ωB97M-V/SMD//B3LYP-D4 run on Si–Si bond cleavage in the silicon cluster model Si(SiH3)F2-SiH3 by HF2⁻ in the presence of NH4⁺ in aqueous solution, microsolvated by 3 additional H2O, c(preassociated etchant) = 1 mol/L, associative path (remark: this method missed its lab check) finished: electronic energy of the product complex relative to the isolated reactants = -192.0 kJ mol⁻¹
ωB97M-V//r2SCAN+rVV10 run on amorphous Si3N4 bearing 4.3 fluorine atoms and 4.3 NH groups per square nanometer, inhibitor layer of (dimethylamino)trimethylsilane (bound by SiMe3(NMe2) → SiC3H9* + C2H6N*, opening a bond of the surface), 1.16 nm² surface unit cell (remark: r2SCAN+rVV10 missed its lab check on layers' densities and losses; another form might fill its gaps; one patch of a glass that a learned potential made; the slab has a lower form; this layer may not form) finished: stepwise reaction energy per added molecule for a coverage increase from 0 to 0.9 molecules/nm² = -0.89 eV, stepwise reaction energy per added molecule for a coverage increase from 0.9 to 1.7 molecules/nm² = 1.13 eV
harmonic transition-state theory on RPBE//rev-vdW-DF2 run on SiHI3_ads → SiHI2_ads + I_ads on silicon-terminated Mo3Si(110) (remark: it probably has a faster way to split) finished: log10(kf/s⁻¹) at 200 °C = 11.1, log10(kf/s⁻¹) at 300 °C = 11.3, log10(kf/s⁻¹) at 400 °C = 11.5, log10 of the reverse rate constant in s⁻¹ at 300 °C, per site at unit coverages = 6.0, log10 of the probability of reaction per surface impingement from the gas at 300 °C = -0.4
scalar-relativistic LDA run on an isolated pair of neutral Ge and Sn atoms, lowest electronic state found, head-on collision, by centre-of-mass energy (remark: not checked against measurements) finished: distance of closest approach at 1 eV = 1.823 Å, distance of closest approach at 3 eV = 1.741 Å, distance of closest approach at 10 eV = 1.578 Å, distance of closest approach at 30 eV = 1.366 Å, distance of closest approach at 100 eV = 1.111 Å, distance of closest approach at 300 eV = 0.887 Å
r2SCAN-D4//ωB97X-D3(BJ) run on gas-phase silylation reaction MoO2Cl2 + Si2H6 → MoO2(SiH3)Cl + SiH3Cl (remark: not checked against measurements; a species has a lower, rearranged form) finished: 298 K reaction enthalpy = 36.6 kJ mol⁻¹
r2SCAN+rVV10 run on unsupported (111) nanosheet comprising 8 cationic layers of orthorhombic Pca21-Hf0.5Zr0.5O2, spontaneous polarization along c, Hf/Zr/Hf/Zr plane sequence, 1 OH⁻/45 Å² added to the + face, 1 H⁺/45 Å² to the − face (remark: not checked against measurements) finished: Δd_7,8/d_bulk (cation layers counted from the positive-polarization face) = -0.4 %
r2SCAN on r2SCAN+rVV10 geometries run on a-HfO2, reaction Hf-O + NH3 → Hf-NH2 + H-O of one molecule with one Hf-O bond, for the bond that gave the lowest TS in the search (remark: barely checked against measurements; a learned potential made the glass; probably about 0.2 eV too low, to judge by coupled cluster on molecules; the search is unsure in glasses with a metal; the attacked bond doesn't fully break; includes the molecule's move from another atom, where it may react more easily) finished: transition-state energy above the molecule's lowest state beside the bond = 0.72 eV
r2SCAN+rVV10 run on Co(0001) with 25% of its top-layer atoms replaced by Mg (remark: the added element's arrangement is assumed) finished: E_vac − EF = 3.79 eV
r2SCAN run on non-crystalline In–Ga–Zn oxide with [In]:[Ga]:[Zn] = 4:2:3, H atom (neighbours In at 1.78 Å (which has 5 O), In at 2.07 Å (4 O), In at 2.35 Å (6 O); nearest O at 2.50 and 2.58 Å; H at 2.21 Å) at an O vacancy holding two H (charge 0; as two H on metals; the missing O was bonded to 3 In; nearest metals In at 2.0 Å, In at 2.2 Å, In at 2.3 Å, Ga at 3.0 Å and Zn at 3.1 Å) (remark: such values missed their lab check, which had only other elements; a learned potential made the glass) finished: quadrupolar coupling C_Q(²H) = 0.065 MHz, asymmetry parameter of the nuclear quadrupole interaction = 0.24
LAK + Boltzmann transport with a constant relaxation time run on hexagonal Zn2Ta in #194, r2SCAN-relaxed structure (remark: the same calculation in r2SCAN missed its lab check on Hall coefficients for a constant mean free path; the mean Hall coefficient's sign depends on the scattering that is assumed) finished: 295 K ordinary Hall coeff. (low field, B along a, − for electrons, + for holes) = -5.79 ×10⁻¹⁰ m³/C, ordinary Hall coefficient R0 in the low-field limit (T = 295 K, H ∥ c, negative for electrons) = -9.49 ×10⁻¹⁰ m³/C, ordinary Hall coefficient R0 in the weak-field limit at 295 K, averaged over directions (negative for electron-like carriers) = -7.02 ×10⁻¹⁰ m³/C
HSE06 run on As on B's site in free-standing monolayer h-BN (remark: such values missed their lab check) finished: (+1/0) charge transition level above the VBM = -0.44 eV, absolute (+1/0) transition level (vacuum level = 0) = -7.01 eV
ωB97M-V/SMD//B3LYP-D4 run on aqueous Ge-Sn scission with HF as the etching species (GeH2(OH)-SnH3 cluster for GeSn), 3 extra explicit H2O, [etchant] = 1 M, associative pathway (remark: this method missed its lab check) finished: reactant complex (RC) electronic energy relative to infinitely separated reactants = -34.1 kJ mol⁻¹, electronic energy of the first transition state (Ge–F bond formation with 4 hydrogen transfers) with respect to the isolated reactants = 11.9 kJ mol⁻¹, ΔE_elec of the first intermediate (adduct) vs. separated reactants = -49.0 kJ mol⁻¹, relative electronic energy of transition state 2 (Ge-Sn scission and H transfer, separated reactants as zero) = 66.2 kJ mol⁻¹, electronic energy ΔE of intermediate 2 (after bond scission, with a new group bound to the centre) referenced to the free reactants = 49.7 kJ mol⁻¹, electronic energy of the third transition state (hydrogen transfer) with respect to the separated reactants = 74.8 kJ mol⁻¹
HSE06 run on V_O near the a-SiO2/a-InGaZnO4 interface, model 2, 1.3 Å into the amorphous InGaZnO4 from interface 2, total charge 0, reaction: the O vacancy + H2 → 2 H on its cations (remark: one path at one site in one model; an end point may not be fully relaxed; more than one step, with one saddle converged; not checked against measurements) finished: reverse reaction barrier = 1.41 eV
RPBE//rev-vdW-DF2 run on the reaction O2* → 2 O* on Si-terminated CoSi2(111) (remark: it probably has a faster way to split; no saddle, as the path falls straight to the products; a reactant or product has no intact minimum) finished: Ea,app along the proposed path (gas-phase reactant as reference) = -1.38 eV
PBEsol + Boltzmann transport run on Al/Ti-terminated D022 Al3Ti(001) with a flat, clean surface, 1×1 surface unit cell (remark: the same calculation in r2SCAN missed its lab check on pure metals) finished: 1 - p (0 for a specular surface) = 0.122, resistivity size-effect coefficient per surface, Δρ × t, thick-film limit = 2.98 μΩ cm nm, degree of diffuse electron scattering 1 - p without relaxation (0 when purely specular) = 0.099, slope of film resistivity versus inverse thickness per surface, thick-film limit, if surface scattering were fully diffuse = 24.36 μΩ cm nm
HSE06 (relaxed in HSE06) + transition-state theory with r2SCAN prefactors run on hydrogen interstitial in a-InGaZnO4, structure 3, 168 atoms per cell (remark: a learned potential made the glass; the activation energy is too high, to judge by measurements) finished: log10 of the defect diffusion coefficient in cm²/s for charge state +1 at 100 °C = -22.4, log10 of the defect diffusion coefficient in cm²/s for charge state +1 at 200 °C = -17.9, log10 of the defect diffusion coefficient in cm²/s for charge state +1 at 300 °C = -15.0, log10 of the defect diffusion coefficient in cm²/s for charge state +1 at 400 °C = -13.0